DFT results

When TiCl₄ on the bare NiAl(110) surface (non-dissociative adsorption, θ = 1.08 nm⁻²) is calculated with vdW-DF2, the shortest bond length between an Ti atom of the adsorbate and an Ni atom of the surface is 2.33 Å.
When Ti(NMe2)4 adsorbed on bare Ni(111) (non-dissociative adsorption, θ = 1.20 nm⁻²) is calculated with r2SCAN+rVV10, the shortest bond length between an Ti atom of the adsorbate and an Ni atom of the surface is 2.66 Å, the shortest bond length between an N atom of the adsorbate and an Ni atom of the surface is 2.04 Å, the largest Ti-N bond length change upon adsorption is 0.100 Å and the largest C-N bond length change upon adsorption is 0.025 Å.